1. free pair of neutral titanium and rhodium atoms, lowest electronic state found, relative to the separated-atom limit: scalar-relativistic PBE0 (remark: not checked against measurements) pair potential V(r) at r = 0.6 Å 950.8 eV, pair potential V(r) at r = 0.7 Å 530.0 eV, pair potential V(r) at r = 0.8 Å 298.0 eV, pair potential V(r) at r = 0.9 Å 172.3 eV, pair potential V(r) at r = 1 Å 101.4 eV, pair potential V(r) at r = 1.1 Å 59.40 eV
2. the transition state of the gas-phase addition OsO4 + H2O → OsO3(OH)2, singlet path: ωB97X-D3(BJ) length of the H-O bond being cleaved 1.32 Å, H-O Mayer bond order (breaking bond) 0.37, forming Os–O bond length 2.16 Å, Mayer bond order of the incipient Os···O bond 0.56, forming H–O bond length 1.13 Å, Mayer bond order of the incipient H···O bond 0.59
3. net deposition reaction MoCl4 (g) + 4 SiH3N(CH3)2 (g) -> MoSi2 (s) + 4 HN(CH3)2 (g) + 2 SiCl2 (g) + 4 H2 (g): CCSD(T) with measured sublimation enthalpies and rev-vdW-DF2's formation energy of the solid enthalpy of reaction at 298 K -1.26 eV
4. periodic (001) heterostructure of rutile-structured TiO2 and ZrO2, alternating 2 and 2 cation planes, relaxed to zero stress, space group I-4, ideal rutile axes with a ≤ b, single-domain response at constant strain and 0 K: LDA (remark: the same calculation in r2SCAN+rVV10 missed its lab check; undoped rutile TiO2 comes out much too soft) cross-plane relative permittivity ε_r between applied fields of ±1 MV/cm 60.0, dielectric polarisation induced along the layer normal by a 1 MV cm⁻¹ field 5.22 μC/cm², capacitive energy density with an electric field of 1 MV/cm across the layers 2.62 J/cm³
5. an isolated pair of neutral W and Au atoms, lowest electronic state found, classical scattering by the repulsive part of the potential, by centre-of-mass energy: scalar-relativistic PBE0 (remark: not checked against measurements) σ_m at 100 eV 5.49 Å², σ_m at 300 eV 3.68 Å², σ_m at 1000 eV 2.22 Å², σ_m at 3000 eV 1.31 Å²
6. amorphous InGaZnO4 of low density (4.75 g/cm³), In atom (neighbours O at 2.03, 2.04, 2.20 and 2.22 Å; nearest metal In at 3.27 Å; 2.3 Å from the defect) at an O vacancy (charge +2; the missing O was bonded to 3 In; nearest metals In at 2.2 Å, In at 2.3 Å, In at 2.6 Å, Ga at 3.3 Å and Zn at 3.7 Å): r²SCAN ΔSCF (remark: not checked against measurements; a learned potential made the glass; includes a lasting rearrangement of the glass; without the cell's charged background, about 0.2 eV higher per unit of positive charge) In 3d core-level binding energy shift relative to the In average in the defect-free film 1.02 eV
7. amorphous In-Ga-Zn oxide (In:Ga:Zn = 2:1:1), In atom (neighbours O at 2.18, 2.21, 2.27, 2.32, 2.34 and 2.45 Å; nearest metal Zn at 3.03 Å; 4.38 Å from the defect) at an O vacancy (charge +1; the missing O was bonded to 1 In and 2 Ga; nearest metals Ga at 1.8 Å, In at 2.0 Å, Ga at 2.2 Å, Zn at 3.4 Å and In at 3.6 Å): r²SCAN (remark: a learned potential made the glass; this form is never the stable one in HSE06) local s spin magnetization inside the PAW sphere 0.004 electrons, p-orbital spin population in the atom's PAW sphere 0.001 electrons, spin-up minus spin-down d occupation in the atom's PAW sphere 0.000 electrons
8. hcp-Ru asymmetric 70° (10 -6 -4 1)/(8 -6 -2 -9) grain boundary with C impurities, lowest-lying configuration found, 7.94 solute atoms nm⁻²: r²SCAN + Landauer transport (remark: this method missed its lab check on pure metals' clean boundaries; the solute changed the boundary's structure) increase in resistance-area product over the clean boundary 0.111 fΩ m², specific resistance (resistance × area) 0.870 fΩ m², 1 − T̄ for electrons incident from the (10 -6 -4 1) grain (T̄ = mean transmission probability) 55.2 %, 1 − T̄ for electrons incident from the (8 -6 -2 -9) grain (T̄ = mean transmission probability) 60.5 %, Landauer conductance per unit cross-sectional area 0.6650 ×10¹⁵ S/m²
9. an adlayer of atomic F on Mo(111), 1.2 nm² cell: rev-vdW-DF2 (remark: the surface itself rearranges) Φ(θ = 17.5 nm⁻²) 7.14 eV, Δq_Bader per adsorbate (mean, negative for electron gain) at 17.5 nm⁻² -0.63 e, Φ(θ = 20.0 nm⁻²) 7.18 eV, Δq_Bader per adsorbate (mean, negative for electron gain) at 20.0 nm⁻² -0.62 e
10. Ni(111) slab with an adatom, reaction Ni(hfac)* + Hhfac(g) → Ni(hfac)2* + 0.5 H2(g) at the added Ni atom (originally bonded to 3 Ni), A = 1.30 nm² per surface cell: rev-vdW-DF2//r²SCAN+rVV10 (remark: not checked against measurements; crowded by its periodic images) ΔE_uptake of the ligand -1.63 eV
11. the gas-phase dissociation NiPr2⁻ → NiPr⁻ + iPr, parent molecule: diisopropylaminyl radical: ωB97M-V//ωB97X-D3(BJ) (remark: not checked against measurements) dissociation energy at 0 K 3.55 eV
12. hydroxylated m-HfO2(-111) with terminal and bridging OH coverages of 2.3 and 2.3 nm⁻², respectively, etch step *Hf + *OH + HF(g) → *Hf-F + H2O(g) (HF turning OH into H2O), A = 1.31 nm² per surface cell: ωB97M-V//r²SCAN+rVV10 (remark: not checked against measurements; a better way to the gas may need less) product desorption energy 1.16 eV
13. zinc blende SiGe [F-43m, no. 216], C interstitial defect (C_{i}), ordered alloy, q = -1, point group Cs: PBEsol at r²SCAN's lattice average distance between the defect C and its 2 neighbouring Si atoms in a supercell of 64 lattice sites sampled at a single k-point 1.783 Å
14. aqueous cleavage of the Ti-N bond of Ti(NH2)3-NHTi(NH2)3 (a cluster model of a nitrogen-rich nitride of Ti) by OH⁻, 3 extra explicit H2O, [etchant] = 1 M, hydrolysis pathway: ωB97M-V/SMD//B3LYP-D4 (remark: this method missed its lab check; the change with temperature is unreliable; the metal has fewer neighbors than in many solids, so may react far more easily than its film; the metal may hold too few waters; ωB97M-V's barriers on metals are below measured ones; forms with a further bridge, which can be much lower, were left out) Gibbs energy of activation at 80 °C taken as the largest increase from the reactants or any preceding minimum 32.3 kJ mol⁻¹, decadic logarithm of the Eyring–Polanyi rate per bond in s⁻¹ at 80 °C with etchant at 1 mol dm⁻³ 8.1
15. O in place of one N atom 2.1 Å below the TiN(100) surface: RPBE on rescaled rev-vdW-DF2 geometries (remark: the same calculation in rev-vdW-DF2 missed its lab check on pure metals; run without spin, though it may be magnetic; reference state: run without spin, though it may be magnetic) energy of segregation from the corresponding site 4.3 Å deep to this site (negative if favorable) 0.38 eV
16. TaSi2 [P6222], randomly placed Ta vacancies, 12.2 per 100 lattice sites, or 37% of the Ta sites: GGA-PBEsol atomic RMSD from ideal lattice sites 0.23 Å, largest principal strain against the perfect crystal at equal volume (in any cell, uncertain by up to 2 points) 1.8 %
17. the gas-phase silylation ScBr3 + Si2H6 → Sc(SiH3)Br2 + SiH3Br: ωB97X-D3(BJ) distance between the newly bonded Sc and Si atoms in the first product 2.67 Å, Mayer bond order between the newly bonded Sc and Si atoms in the first product 0.94, Sc Hirshfeld charge (first product) 0.58 e, length of the newly formed Si–Br bond in the second product 2.21 Å, Si–Br Mayer bond order in the second product (new bond) 1.13, Hirshfeld charge on Si in the second product 0.31 e
18. hydroxylated monoclinic ZrO2(-111) facet bearing 4.5 bridging OH groups per square nanometer, reaction butanal → C4H8O* (in which its C bonds to the surface's O), 10 Pa gas pressure, 1.33 nm² cell: transition-state theory on optB88-vdW//r²SCAN+rVV10 (remark: r2SCAN+rVV10 missed its lab check on sticking probabilities; a higher saddle may lie on the way; includes a rearrangement of the surface; no saddle was found; the product can fall back, so it assumes a further step that takes 1 s) log10 of the net turnover frequency in s⁻¹ at 150 °C, neglecting competing reactions -0.2, log10 of the net turnover frequency in s⁻¹ at 250 °C, neglecting competing reactions -3.0, log10 of the net turnover frequency in s⁻¹ at 350 °C, neglecting competing reactions -4.9, log10 of the net turnover frequency in s⁻¹ at 450 °C, neglecting competing reactions -6.2
19. Si(100)-(2×1)-H phase with all dimers doubly occupied as H–Si–Si–H, band of the rock of CH3 bonded to Si (mixed with the antisymmetric Si-C stretch of CH3 bonded to Si; the 2nd highest in wavenumber of 3 such; 2 modes per cell) at the reacting site after the step Si-H* + SiMe3Cl → Si-SiMe3* + HCl, A_cell = 1.2 nm²: GGA-PBEsol (remark: the product may have lower forms) intensity-weighted harmonic frequency ΣI_iω_i/ΣI_i 724 1/cm
20. a-InGaZnO (In:Ga:Zn = 1:3:2), Zn atom (bonded to 4 O at 1.87 to 2.10 Å), no defects, quench #4: LAK on r²SCAN geometries (remark: such values missed their lab check; a learned potential made the glass) zinc-67 quadrupolar coupling C_Q 24.9 MHz
21. gaseous MoCl2Br3, name: tribromodichloromolybdenum: binary-encounter-Bethe (BEB) theory on Hartree-Fock orbitals with an ωB97M-V threshold (remark: not checked against measurements; its ionization threshold is unsure; Hartree-Fock's electronic state may differ from DFT's) Maxwellian EII rate coefficient at kT_e = 2 eV 4.6e-16 m³/s, Maxwellian EII rate coefficient at kT_e = 3 eV 4.2e-15 m³/s, Maxwellian EII rate coefficient at kT_e = 5 eV 2.9e-14 m³/s, Maxwellian EII rate coefficient at kT_e = 10 eV 1.5e-13 m³/s
22. free pair of neutral indium and iridium atoms, lowest electronic state found, head-on collision, vs. center-of-mass energy: scalar-relativistic r²SCAN (remark: not checked against measurements) r_min at 300 eV 0.994 Å, r_min at 1000 eV 0.748 Å, r_min at 3000 eV 0.551 Å
23. gaseous GeH3Cl, name: chlorogermane: r²SCAN-D4//ωB97X-D3(BJ) (remark: not checked against measurements) adiabatic IE 10.78 eV, adiabatic electron affinity 0.30 eV, anion vertical electron detachment energy (VEDE) 2.21 eV
24. amorphous Ga-Zn-O with Ga:Zn = 1:5, O atom (bonded to 1 Ga and 3 Zn; 2.91 Å from the defect) at an O vacancy holding one H (charge -1; as H on metal; the missing O was bonded to 4 Zn; nearest metals Zn at 1.7 Å, Zn at 2.1 Å, Zn at 2.2 Å, Zn at 2.7 Å and Ga at 3.1 Å): LAK on r²SCAN geometries (remark: such values missed their lab check; a learned potential made the glass; it may ionize in a larger cell; metals trap two of the electrons, and in HSE06 such forms are almost never as stable as charge +1) ¹⁷O QCC (C_Q) 2.30 MHz